Compound, Symmetry, Theory, Electron DOS mass mde [m_0], Effective conduction band density of states (300 K) [cm⁻³], CB1–CB2 separation [eV], Hole effective mass [m_0], Density-of-states mass md* for holes [m_0], Nv at 300 K [cm⁻³], experimental value
PbTe, I4/mmm, r²SCAN+rVV10, 2.0, 7.2e+19, 1.30, 0.39, 0.64, 1.3e+19, "PbTe (rock salt, Fm-3m): hole mass = 0.2 m_e"